Computed values

formula & space group & system & functional & remark & result \\
\hline
distrontium nitride (Sr2N) & R-3m, no. 166 & (11-20) surface, 9.5 Å film & DFT (PBEsol) & - & surface formation energy 0.65 J m-2 \\
WMo3O12 & Cm & - & DFT (LDA) & - & formation energy per atom -2.27 eV/atom \\
MgCd3Se2Te2 & P3m1, no. 156 & (11-20) surface, 11.3 Å film & SevenNet-0 (machine-learned potential) & - & surface formation energy 0.19 J m-2 \\
Ta2VN3 & P-6 & - & rev-vdW-DF2 & doubtful & mean density of states in a window of roughly ±0.4 eV centred on EF 0.306 states/eV per atom \\